First-principles data

compound; space group; case; functional; formation energy [eV per atom]; experiment
CsLi3TiS4; P-1; -; HSEsol; -1.50; -
Ba1 N4 Ti2 Zn1; Pmma; -; DFT-r2SCAN; -1.14; -
Se2 Sn1; Ibam; spin-restricted; r²SCAN+rVV10; -0.33; Se2 Sn1 (P-3m1): formation enthalpy = -0.432 eV/atom (298 K)
Mn1 N4 Pr1 Zn3; C2/m; -; DFT-r2SCAN; -0.47; -